Calculated properties

[rev-vdW-DF2] clean molybdenum (110) surface, ordered monolayer of the carboxylic acid C5H10O2 (R-COOH → RCOO* + ½ H2, R = butyl), 2-molecule cell, 4.09 molecules/nm² (remark: this kind of calculation missed its lab check; a carboxylate has bent over, and binds through its carbon too): monolayer thickness (from the uncoated surface's top atom to the molecules', not counting H) = 5.5 Å
[r²SCAN on rescaled PBEsol geometries] Co in Fm-3m, free-standing 1.73 nm thick (100) film, 10 atomic layers, 300 K, current along [011] (remark: not checked against measurements): ballistic conductance per width (Fermi level shifted by -0.2 eV) = 28.3 G₀/nm, ballistic conductance per width (Fermi level shifted by -0.1 eV) = 27.9 G₀/nm, ballistic conductance per width (Fermi level shifted by +0.1 eV) = 28.6 G₀/nm, ballistic conductance per width (Fermi level shifted by +0.2 eV) = 29.5 G₀/nm
[r2SCAN meta-GGA] 4H-silicon carbide, Ba(C) center, 2b site, CN = 4 (Si), d_avg = 1.88 Å: Bader charge of the Ba atom (defect charge +5) = 1.29 e, Bader charge of the Ba atom (defect charge +3) = 1.29 e, Bader charge of the Ba atom (defect charge +2) = 1.27 e, Bader charge of the Ba atom (defect charge 0) = 1.24 e, Bader charge of the Ba atom (defect charge -1) = 1.21 e, Bader charge of the Ba atom (defect charge -2) = 1.20 e
[r²SCAN on HSE06 geometries] monoclinic hafnia in P21/c, monoclinic, nearest-neighbor F(i)–F(O) pair, charge -1, spin 1/2, on the O site with 3 Hf at a mean 2.08 Å, about C1 symmetry, nucleus: O with 4 Hf at 2.12 to 2.30 Å, 2.12 Å from the atom with the most spin (remark: in a test radical the isotropic part was over 25% off the all-electron value): isotropic ¹⁷O hyperfine coupling a = -7.67 MHz, axial ¹⁷O hyperfine coupling b (A∥ = a + 2b) = -5.48 MHz
[scalar-relativistic MP2] isolated neutral Na–Rb diatomic system, state: lowest found, energy reference: free atoms (remark: not checked against measurements): interaction energy (1.8 Å apart) = 5.079 eV, interaction energy (2 Å apart) = 2.653 eV, interaction energy (2.2 Å apart) = 1.411 eV, interaction energy (2.4 Å apart) = 0.708 eV, interaction energy (2.6 Å apart) = 0.265 eV, interaction energy (2.8 Å apart) = -0.032 eV
[r²SCAN+rVV10] a shorted capacitor of polar (Pca21) Hf0.5Zr0.5O2 (001) between W(111) electrodes, 8 cation planes thick, ordered alloy, bcc W strained to fit the film, abrupt single-domain model, polarization counted from cubic fluorite (remark: this method missed its lab check; the electrode is strained by up to 6.7%; includes any change in the interface's bonding): change in the electron barrier on polarization switching (pointing away from the electrode minus toward it) = -0.61 eV, change in the electron barrier on polarization switching (pointing away from the electrode minus toward it, scaled to a thick film) = -0.52 eV, effective screening length = -0.042 Å
[r²SCAN-D4//ωB97X-D3(BJ)] gas-phase reaction CoCp2 + SiH(NH2)3 → CoHCp + Si(NH2)3(cyclo[CHCHCHCHCH]), second reactant: a molecular model of a hydride on nitride; surface modeled: silicon nitride (remark: not checked against measurements; the saddle lies below the separated products; another of the model's groups binds in the highest saddle, which may lie too low): activation enthalpy at 298 K (from separated reactants, quartet path) = 127.9 kJ/mol
[r2SCAN meta-GGA] low-density amorphous InGaZnO4 (5.24 g/cm³), Zn atom (bonded to 4 O; 3.46 Å from the defect) at an O vacancy (charge +2; the missing O was bonded to 1 In and 2 Ga; nearest metals Ga at 1.9 Å, Ga at 2.2 Å, In at 2.7 Å, Ga at 3.2 Å and Zn at 3.5 Å) (remark: such values missed their lab check; a learned potential made the glass): quadrupole coupling C_Q of ⁶⁷Zn = 22.7 MHz, field-gradient asymmetry η = 0.39
[r²SCAN with HSE06 band edges] monoclinic gallium(III) oxide, Al(i) center (remark: a lower state may be missing; a further charge may be stable): highest stable charge = 3 e, lowest stable charge = 2 e
[r2SCAN meta-GGA] Al in Fm-3m, cleavage through a sheet of Ta on Al sites in the (111) plane, 3.63 Ta per nm² or 1 per 4 primitive cells of the plane, neutral cell, cut between atomic planes 2.30 Å apart: traction (at a rigid opening of 2.2 Å) = 2.97 GPa
[r²SCAN + T-matrix and Boltzmann transport] B3 aluminum antimonide, C(Sb) center, charge state -1, free-carrier scattering neglected, defect concentration 1 × 10²⁰ cm⁻³ (remark: this method missed its lab check on dopants that give free carriers): mean phonon-defect scattering rate from the mass change alone (0.5 THz) = 0.051 ns⁻¹, mean phonon-defect scattering rate from the mass change alone (1 THz) = 0.81 ns⁻¹, mean phonon-defect scattering rate from the mass change alone (1.5 THz) = 4.7 ns⁻¹, mean phonon-defect scattering rate from the mass change alone (2 THz) = 18 ns⁻¹, mean phonon-defect scattering rate from the mass change alone (3 THz) = 78 ns⁻¹
[r²SCAN+rVV10] (0001) surface of fluorinated α-Al2O3, 15.3 F atoms/nm², reaction Al* + F* + SiH4(g) → AlH* + SiH3F(g) at a top Al atom (originally bonded to 3 O and 3 F), 1.37 nm² surface cell (remark: not checked against measurements): reaction energy of the ligand's uptake = 1.05 eV
[ωB97M-V without VV10//ωB97X-D3(BJ)] gaseous CFI2, name: fluorodiiodomethyl radical (remark: not checked against measurements): mean static electronic polarizability = 12.6 Å³
[PBE0-D3(BJ)//ωB97X-D3(BJ)] the gas-phase dissociative ionization e⁻ + RuO2(OH) → RuO2⁺ + OH + 2 e⁻ (remark: not checked against measurements): thermochemical threshold energy at 0 K = 13.15 eV
[RPBE-D3//r²SCAN+rVV10] acetylacetone (enol) adsorbed on β-Si3N4(0001) with 6.0 NH2 and 6.0 NH per nm², molecular adsorption, coverage 0.67 nm⁻² (remark: not checked against measurements; at best metastable, as a reacted form is lower in r2SCAN+rVV10): adsorption energy (negative if bound) = -0.54 eV
[scalar-relativistic Hartree-Fock] isolated neutral Zn–La diatomic system, spin treatment: unrestricted, state: lowest found (remark: unlike r2SCAN's): net number of unpaired spins (1.5 Å apart) = 3, net number of unpaired spins (1.6 Å apart) = 3, net number of unpaired spins (1.8 Å apart) = 3